We ran rev-vdW-DF2 on W(CH₃)₃ adsorbed on the W(110) surface and found that its shortest W_ads–W_surf distance is 2.49 Å, its shortest C–W bond length between adsorbate and surface is 2.37 Å, its shortest H–W bond length between adsorbate and surface is 2.04 Å, its maximum W-C bond length within the adsorbate is 2.23 Å and its intramolecular C–H bond length of the adsorbed species is 1.16 Å.